Q: What does HSE give for MnGe(BO3)2 (R-3)?
A: The largest sphere-integrated Mn moment magnitude is 4.34 μ_B.

Task: estimate the r2SCAN+rVV10 result for Y₄InTe₂Se (P2/m, #10).
Answer: Y 4d projected DOS at the Fermi level (states/eV per Y atom) 0.64, In 5s projected DOS at the Fermi level (states/eV per In atom) 0.004, In 5p projected DOS at the Fermi level (states/eV per In atom) 0.39, Te 5s projected DOS at the Fermi level (states/eV per Te atom) 0.004, Te 5p projected DOS at the Fermi level (states/eV per Te atom) 0.082 and Se 4p projected DOS at the Fermi level (states/eV per Se atom) 0.048

Q: What does r2SCAN+rVV10 give for C₈H₁₅Cl₃HgN₂ (Cc, #9)?
A: The G-modulus is 3.8 GPa, the Young's modulus is 10.3 GPa, the transverse contraction ratio is 0.35, the ρ is 2.34 g/cm³, the inverse volume compressibility is 10.9 GPa and the universal elastic anisotropy (AU) is 3.4.

Q: What does r²SCAN give for Li₄Gd₃Pb₄ (Immm, #71)?
A: The mean Bader atomic volume of lithium is 3.7 Å³, the mean Bader atomic volume of gadolinium is 21.7 Å³ and the mean Bader atomic volume of lead is 45.0 Å³.

Q: What does r²SCAN give for the 121Sb Mössbauer parameters of HfTiSbP (P3̄m1, #164)?
A: The antimony isomer shift referenced to InSb is 1.22 mm/s, the quadrupole coupling eQV_zz at the Sb site is 2.38 mm/s, the zz component of the Sb electric-field-gradient tensor in its principal axis system is -5.43 ×10²¹ V/m² and the ηQ(Sb) is 0.00.

Task: estimate the r²SCAN result for Mg₂PtCu (I4̄m2, #119).
Answer: formation enthalpy -0.5 eV per atom

Task: estimate the r²SCAN result for La2Ga2Sn (Cmcm).
Answer: mean Bader atomic volume of lanthanum 25.7 Å³, mean Bader atomic volume of gallium 24.4 Å³ and mean Bader atomic volume of tin 35.5 Å³

Task: estimate the r2SCAN+U shifted to the HSE06 gap result for Li₄MnVW₂O₁₂ (P1, #1).
Answer: calculated onset–gap separation (E_onset − E_gap) 0.67 eV, direct absorption onset at α = 10 μm⁻¹ 3.83 eV, α at 589 nm (direct transitions only) 0.00 per μm and η_max of an ideal 0.5 μm thick solar cell (direct transitions only) 8.1 %

Task: estimate the r²SCAN result for Ba3InAl2O8 (C2/m).
Answer: formation enthalpy -2.8 eV per atom

Q: What does r2SCAN+rVV10 give for Co2Se (Cmcm)?
A: The abs. cross section per particle volume (small sphere in water, 400–700 nm) is 18 μm²/μm³ and the abs. cross section per particle volume (small sphere in water, 700–1350 nm) is 4.7 μm²/μm³.

Task: estimate the r²SCAN result for NbV₂In (P4/mmm, #123).
Answer: volume per atom 17 Å^3/atom

Task: estimate the r²SCAN result for NdPt₂B (P6₂22, #180).
Answer: mean Bader charge on neodymium atoms 1.72 e, mean Bader charge on platinum atoms -0.98 e and mean Bader charge on boron atoms 0.24 e

Task: estimate the r²SCAN result for ZnIn₅ (C2/m, #12).
Answer: reflectivity at 450 nm 91 %, reflectivity at 550 nm 91 %, reflectivity at 633 nm 90 % and reflectivity at 650 nm 90 %

Task: estimate the r²SCAN result for Pd₅Au₂Al (I4/mmm, #139).
Answer: volume per atom 15 Å^3/atom

Task: estimate the r²SCAN result for La₆Ag₅Sn (Immm, #71).
Answer: N(EF) with SOC 0.98 per eV per atom

Task: estimate the r²SCAN result for ZrFe₆Ge₆ (P6/mmm, #191).
Answer: n(Ge 4p) per atom summed over filled states 3.0 and mean energy of the filled germanium 4p states measured from the Fermi level -4.08 eV

Q: What does r²SCAN give for LiHgN (F4̄3m, #216)?
A: The volume per atom is 13 Å^3/atom.

Q: What does r²SCAN give for YZnSi (P6₃/mmc, #194)?
A: The absorptive part ε2 of the interband dielectric function averaged from 800 to 2500 nm is 16.

Q: What does r²SCAN give for Mn9Co7 (Pm-3m)?
A: The mean Bader charge on manganese atoms is 0.38 e and the mean Bader charge on cobalt atoms is -0.49 e.

Task: estimate the r²SCAN result for SrMnAsF (P4/nmm).
Answer: max. atomic-sphere spin moment ms 3.93 μ_B

Task: estimate the r²SCAN result for Mg₆PdCu₂ (Immm, #71).
Answer: interband part of Im ε(ω) at a photon energy of 0.5 eV 119, interband part of Im ε(ω) at a photon energy of 0.75 eV 94, interband part of Im ε(ω) at a photon energy of 1 eV 51, interband part of Im ε(ω) at a photon energy of 1.25 eV 29, interband part of Im ε(ω) at a photon energy of 1.5 eV 23 and interband part of Im ε(ω) at a photon energy of 2 eV 12

Q: What does r²SCAN give for Sr₄Pd₂Pt (R3̄m, #166)?
A: The formation enthalpy is -0.6 eV per atom.

Task: estimate the r²SCAN result for La₃Pd₄Al₄ (I4̄3m, #217).
Answer: La 5d projected DOS at the Fermi level (states/eV per La atom) 1.73, La 4f projected DOS at the Fermi level (states/eV per La atom) 0.16, Pd 4d projected DOS at the Fermi level (states/eV per Pd atom) 0.30 and Al 3p projected DOS at the Fermi level (states/eV per Al atom) 0.89

Task: estimate the r²SCAN result for Y₈S₇ (Fm3̄m, #225).
Answer: mean Bader charge on yttrium atoms 1.55 e and mean Bader charge on sulfur atoms -1.78 e